Simulation summary

When H interstitial near the amorphous HfO$_{2}$/amorphous In$_{3}$GaZn$_{2}$O$_{8}$ interface (7.0 Å from interface 2 in a-In$_{3}$GaZn$_{2}$O$_{8}$, bonded to 1 O for q = +1 and to 2 In for q = -1, E$_{F}$ at the VBM of a-In$_{3}$GaZn$_{2}$O$_{8}$, relative to H$_{2}$ molecules) is calculated with HISS (remark: one site in one model; its depth differs with its charge; not checked against measurements), the formation energy of the -1 charge state is 3.93 eV.

When Ca on Ga's site at the inversion domain boundary of the type IDB* on (10-10) in GaN in P6$_{3}$mc, hexagonal (in the q = -1 charge state) is calculated with PBEsol on r2SCAN geometries (remark: not checked against measurements), the segregation energy at the site closest to the fault plane (negative = bound) is -0.198 eV.

When gaseous Ir(NH2)2 (name: diamidoiridium) is calculated with binary-encounter-Bethe (BEB) theory on Hartree-Fock orbitals with an ωB97M-V threshold (remark: not checked against measurements; Hartree-Fock's electronic state may differ from DFT's), the total cross section for ionization by electron impact at 10 eV is 0.334 Å², the total cross section for ionization by electron impact at 12 eV is 1.01 Å², the total cross section for ionization by electron impact at 15 eV is 2.55 Å², the total cross section for ionization by electron impact at 20 eV is 4.94 Å², the total cross section for ionization by electron impact at 30 eV is 8.26 Å² and the total cross section for ionization by electron impact at 50 eV is 10.9 Å².

We ran RPBE//rev-vdW-DF2 on the reaction Ta(NH2)Cl2* → Ta(NH2)Cl* + Cl* on N-terminated ε-TaN(10-11) (remark: this method puts whole depositions too far uphill) and found that its reaction energy for separately adsorbed reactants and products is -0.57 eV.